First-principles data

We ran r2SCAN on an In atom (with a share of the trapped electrons; neighbours O at 2.15, 2.22 and 2.33 Å; nearest metal Zn at 3.01 Å; 2.03 Å from the defect) at an O vacancy holding one H (charge -1; as H on metal; the missing O was bonded to 2 In and 1 Ga; nearest metals Zn at 1.7 Å, In at 2.0 Å, In at 2.5 Å, Zn at 3.0 Å and Ga at 3.5 Å) in amorphous InGaZnO4 (cooled at 270 K/ps) (remark: a learned potential made the glass; it may ionize in a larger cell; metals trap two of the electrons, and in HSE06 such forms are almost never as stable as charge +1) and found that its sphere-projected s population difference for the same atom (defective minus defect-free) is 0.20.